Q: What does transition-state theory on optB88-vdW//r2SCAN+rVV10 (no better than guessing on published processes) give for the initial uptake of tricarbonyl(trimethylenemethane)ruthenium after the inhibitor thiophene (100 Pa; a full layer wherever it stays) on bare Ru(0001) versus methylated amorphous SiO2 (a model of SiOCH), with 2.8 Si-CH3 and 1.4 OH per nm² (precursor at 10 Pa) (remark: r2SCAN+rVV10 missed its lab check on sticking probabilities; first steps on ideal surfaces, not a film's selectivity; one patch of a glass that a learned potential made; the slab may have a lower form; this approach missed its lab check on selectivity; uptake on Ru(0001) may be too high; uptake on SiOCH may be too low)?
A: The log10[uptake rate on Ru(0001) / uptake rate on SiOCH] at 150 °C is 4.4.

Task: estimate the HSE06 ΔSCF on r2SCAN+rVV10 geometries result for a C atom (in C11H21O2; bonded to 4 C; one of 2 alike) of reacted 2,2,6,6-tetramethyl-3,5-heptanedione (enol) (turned into C11H21O2 (with H from the slab, on Si)) on dimerized Si(100) (2×1) with a monolayer of H, one on each dimer atom (adsorbate coverage of 0.42 per nm²) (remark: not checked against measurements; other products may be lower).
Answer: core-level C 1s binding-energy shift (relative to C bonded to 4 C in gaseous Hthd, 1.53, 1.53, 1.54 and 1.54 Å from its heavy neighbours) -1.25 eV

Task: estimate the r2SCAN on HSE06 geometries result for a Si–O defect pair (Si_In–O_i) in cubic In2O3 (net charge 0, electron spin 1/2, host In site with 6 bonds to O averaging 2.19 Å, symmetry close to C1) (remark: this charge is never the stable one).
Answer: net unpaired spin on all indium atoms combined -0.02 electrons, net unpaired spin on all oxygen atoms combined 1.01 electrons and net unpaired spin on all silicon atoms combined 0.01 electrons

Task: estimate the B2GP-PLYP-D3(BJ)//ωB97X-D3(BJ) result for dissociative electron attachment to gas-phase NiBr2 yielding Br⁻ and NiBr (remark: not checked against measurements).
Answer: thermochemical threshold at 0 K -0.60 eV